First-principles data

formula	symmetry	method	tuned share of exact exchange at short range [%]	spread of the Wannier function that it's tuned on [Å²]
KAgSe	P4/nmm	an optimally tuned hybrid (PBE-based)	31.5	2.56
HgIBr	Pmmn	an optimally tuned hybrid (PBE-based)	39.6	2.40
rhombohedral LaBN₂	R3̄c	an optimally tuned hybrid (PBE-based)	17.8	2.27
orthorhombic RaSiO₂S	P2₁2₁2₁	an optimally tuned hybrid (PBE-based)	41.3	2.20
InThNSe2	P21/m	an optimally tuned hybrid (PBE-based)	15.8	2.44
pyrochlore Lu₂Sn₂O₇	-	an optimally tuned hybrid (PBE-based)	26.3	1.02
monoclinic GeSi₂O₆	C2	an optimally tuned hybrid (PBE-based)	35.2	1.36
LiGaS2	Pna21	an optimally tuned hybrid (PBE-based)	33.5	1.91
cubic Rb₂CuSbBr₆	Fm3̄m	an optimally tuned hybrid (PBE-based)	41.8	1.82
orthorhombic Cu₃PSeS₃	Pmn2₁	an optimally tuned hybrid (PBE-based)	24.6	3.89
hexagonal PaO₂Cl	P6₃/mmc	an optimally tuned hybrid (PBE-based)	43.8	1.38
tetragonal ordered Ge₀.₅Si₀.₅O₂	I4̄	an optimally tuned hybrid (PBE-based)	35.6	1.35
cubic Rb₂Ba₂Te₃	I2₁3	an optimally tuned hybrid (PBE-based)	40.8	3.26
LaAuO3	Pbcm	an optimally tuned hybrid (PBE-based)	21.7	1.29
monoclinic Hg₂AuS₂F	C2	an optimally tuned hybrid (PBE-based)	31.9	1.30
CsPF6	R-3m	an optimally tuned hybrid (PBE-based)	52.5	3.24